[HSE06 hybrid DFT] beta-Ga2O3 in C2/m, interstitial O, charge +1, spin 1/2, about C1 symmetry, nucleus: O with 3 Ga at 1.84 to 1.94 Å, 2.54 Å from the atom with the most spin: isotropic part of the ¹⁷O hyperfine tensor = -8.64 MHz, axial component of the ¹⁷O hyperfine tensor, (A∥ − A_iso)/2 = -5.14 MHz, CQ(¹⁷O) = 5.72 MHz, EFG asymmetry (Vxx − Vyy)/Vzz = 0.41, integrated spin magnetization in the atom's Voronoi volume = 0.027 electrons, integrated s spin density inside the atomic PAW sphere = 0.001 electrons
[transition-state theory on ωB97M(2)//ωB97M-V] the gas-phase reaction MoOBr4 + NH3 → MoOBr3(NH2) + HBr (remark: not checked against measurements; the program warned about an electronic state; the barrier from the reactants' complex may be much higher): log10 of the pseudo-first-order rate constant in s⁻¹ at 100 Pa of co-reactant and 200 °C = -3.5, log10 of the pseudo-first-order rate constant in s⁻¹ at 100 Pa of co-reactant and 300 °C = -2.5, log10 of the pseudo-first-order rate constant in s⁻¹ at 100 Pa of co-reactant and 400 °C = -1.8
[r²SCAN ΔSCF on r²SCAN+rVV10 geometries] pristine RuAl(110), surface Ru atom (bonded to 6 Al and 4 Ru, and to O of the adsorbate; level with the adsorbate-free surface's top heavy atom) beside reacted SiMe3(OMe) (split into C3H9OSi (on Al and Ru) and CH3 (on Al and Ru)), at a coverage of 1.00/nm² (remark: its lab check passed, but had no case like this; its calibration, in a metal, may not carry over; other products may be lower): Fermi-referenced Ru 3d5/2 XPS binding energy calibrated to a single measured peak = 278.62 eV
[HSE06 on r²SCAN geometries] amorphous Ga-Zn-O with Ga:Zn = 1:2, O atom (bonded to 4 Zn; 3.94 Å from the defect) at an O vacancy holding one H (charge -1; as H on metal; the missing O was bonded to 2 Ga and 1 Zn; nearest metals Zn at 1.6 Å, Ga at 1.8 Å, Zn at 3.0 Å, Ga at 3.2 Å and Zn at 3.3 Å) (remark: such values missed their lab check; a learned potential made the glass; metals trap two of the electrons, and in HSE06 such forms are almost never as stable as charge +1): ¹⁷O quadrupolar coupling constant C_Q = -2.27 MHz
[ωB97X-D3(BJ)] gaseous HfMe4⁻, doublet, anion of: tetramethylhafnium (remark: the ion is at best metastable): vibrational zero-point energy = 3.623 eV
[r²SCAN+rVV10] Dy-doped rocksalt AlN with 4.17% of the cation sites substituted, zero stress, one Al46Dy2N48 special quasirandom structure (SQS) (remark: not checked against measurements): lattice parameter a = 4.087 Å
[r²SCAN+rVV10] clean m-HfO2(-111) surface with an adsorbed Rh_2 cluster, lowest-energy isomer identified, without surface reaction (remark: this method missed its lab check): energy per atom above the bulk-metal reference = 2.44 eV, energy released per atom on forming the adsorbed cluster from free gas-phase atoms (positive if exothermic) = 3.34 eV
[ωB97M-V//ωB97X-D3(BJ)] VO(OH)2⁻(g) → VO(OH)⁻(g) + OH(g) (remark: not checked against measurements): reaction energy for dissociation at 0 K = 4.72 eV
[transition-state theory on r²SCAN+rVV10] α-cristobalite SiO2(101) with 4.9 Si-H per nm², reaction Si-H* + SiMe3(NMe2) → Si-SiMe3* + HNMe2 (SiMe3(NMe2) = (dimethylamino)trimethylsilane), 1.63 nm² cell, gas at 10 Pa (remark: this method missed its lab check on sticking probabilities; with estimated vibrations): base-10 logarithm of the per-site net rate in s⁻¹ at 150 °C, assuming no competing reactions = -22.6, base-10 logarithm of the per-site net rate in s⁻¹ at 250 °C, assuming no competing reactions = -18.8, base-10 logarithm of the per-site net rate in s⁻¹ at 350 °C, assuming no competing reactions = -16.3, base-10 logarithm of the per-site net rate in s⁻¹ at 450 °C, assuming no competing reactions = -14.4
[r²SCAN-D4//ωB97X-D3(BJ)] gas-phase dissociation TaCl4(NHMe) → TaCl3(NHMe) + Cl (remark: not checked against measurements): bond dissociation energy (BDE) at 0 K = 3.98 eV
[HSE06 on r²SCAN+rVV10 geometries] monoclinic (P21/c) Hf0.5Zr0.5O2 with Fe on 12.5% of the cation sites and compensating vacancies on 3.12% of the O sites, stress-free, one quasi-random Hf14Zr14Fe4O62 cell (remark: not checked against measurements): theoretical bandgap (counting any defect levels) = 3.72 eV
[DFT (PBEsol)] polar orthorhombic (Pca21) ZrO2 with Gd on 3.12% of the cation sites and Nb on 3.12% of the cation sites, stress-free, one quasi-random Zr30GdNbO64 cell (remark: not checked against measurements): lattice parameter a = 5.263 Å, lattice constant b = 5.057 Å, unit-cell edge c = 5.078 Å
[ωB97M-V//ωB97X-D3(BJ)] Sn–O bond cleavage on electron attachment to gas-phase SnO giving O⁻ and neutral Sn (remark: not checked against measurements; an atom's spin-orbit lowering may be too small): reaction threshold energy from thermochemistry at 0 K = 3.77 eV
[r²SCAN+rVV10] isolated Co atom on suspended defect-free graphene, strained 6% biaxially in tension, as adsorbed, periodic sheet model with 72 atoms: E_vac − EF on the atom's side = 4.06 eV
[HSE06 hybrid DFT] SiO2 on polar 4H-SiC surfaces, C atom (bonded to 4 Si at 1.86 to 1.90 Å; 0.7 Å into the 4H-SiC from the interface at the C face (000-1) of 4H-SiC) in a stack (remark: one small model of the interface): carbon partial atomic charge (IAO scheme, ground state) = -1.12 e
[DFT-LDA] perovskite compound BaTiO3, (110) film clamped to the lattice of SrRuO3, space group Amm2, pseudocubic axes a ≤ b, single domain at 0 K and fixed strain (remark: the same calculation in r2SCAN+rVV10 missed its lab check; the cell is polar, so this may be a frozen ferroelectric's response): minimum principal static relative permittivity = 64.9, second-largest principal static dielectric constant = 78.4, static dielectric constant κ along the highest-permittivity principal axis = 121
[r²SCAN ΔSCF on r²SCAN+rVV10 geometries] clean (0001) face of Al2O3 in the alpha phase, F atom (bonded to S, and to Al of the surface) of intact adsorbed SF6, at a coverage of 0.73/nm² (remark: not checked against measurements): initial-state contribution to the F 1s core-level shift relative to F bonded to S in gas-phase SF6 = 1.17 eV
[r2SCAN meta-GGA] Ca2Pd3Ge in R-3m, r2SCAN structure: ρ₀λ product along a (constant mean free path approximation) = 27.3 ×10⁻¹⁶ Ω m², resistivity–mean free path product for transport along c, constant-λ approximation = 13.8 ×10⁻¹⁶ Ω m², ρ0λ from the directionally averaged conductivity in the constant-mean-free-path approximation = 20.6 ×10⁻¹⁶ Ω m²
[transition-state theory on optB88-vdW//r²SCAN+rVV10] amorphous TiO2 with 4.1 OH per nm², bis(ethylcyclopentadienyl)ruthenium adsorbed on a full inhibitor layer of trimethoxy(propyl)silane (bound by Si(nPr)(OMe)3 + H* → SiC5H13O2* + CH4O; 2.0 per nm²), less one molecule per cell,, 1.46 nm² cell (remark: not checked against measurements; one patch of a glass that a learned potential made; with estimated vibrations): Arrhenius activation energy Ea,des for desorption of the intact molecule, T = 250 °C = 1.09 eV, decadic logarithm of the molecular desorption rate constant in s⁻¹ at 150 °C = 5.3, decadic logarithm of the molecular desorption rate constant in s⁻¹ at 250 °C = 7.8, decadic logarithm of the molecular desorption rate constant in s⁻¹ at 350 °C = 9.4
[HSE06 (relaxed in HSE06)] self-trapped-hole peroxide state (q = +2) in a-In-Ga-Zn-O with In:Ga:Zn = 4:1:1 (remark: a learned potential made the glass; not checked against measurements, and a related check on crystals missed): standard deviation over sites at the top of the valence band of the effective correlation energy U = 0.33 eV
[transition-state theory on rev-vdW-DF2//r²SCAN+rVV10] bare Mo(110), bis(ethylcyclopentadienyl)ruthenium adsorbed on a full inhibitor layer of trimethoxy(propyl)silane (bound by Si(nPr)(OMe)3 → SiC5H13O2* + CH2O* + ½ H2; 2.0 per nm²), 1.54 nm² cell, gas at 10 Pa (remark: not checked against measurements; with estimated vibrations): log10 of the equilibrium fractional coverage by the intact molecule at 250 °C, ignoring reactions = -8.6
[rev-vdW-DF2] (-111) face of bare monoclinic ZrO2, ordered monolayer of the thiol C18H38S (R-SH → RS* + H*, R = octadecyl, H* on a surface anion), 1-molecule cell, 2.25 molecules/nm² (remark: this kind of calculation missed its lab check; such tilts were far too large): off-normal tilt of the molecular chains = 66 degrees
[rev-vdW-DF2] dissociation of adsorbed CH3C(O)O into adsorbed CH2C(O)O and H on Rh(211) (remark: this method missed its lab check): reaction barrier measured from the adsorbed reactant = 1.10 eV
[PBE0-D3(BJ)//ωB97X-D3(BJ)] gas-phase dissociative ionization e⁻ + nPrCOOH → CH3CH2CH2CO2⁺ (as loosely held pieces) + H + 2 e⁻, parent molecule: butyric acid: reaction threshold energy from thermochemistry at 0 K = 10.88 eV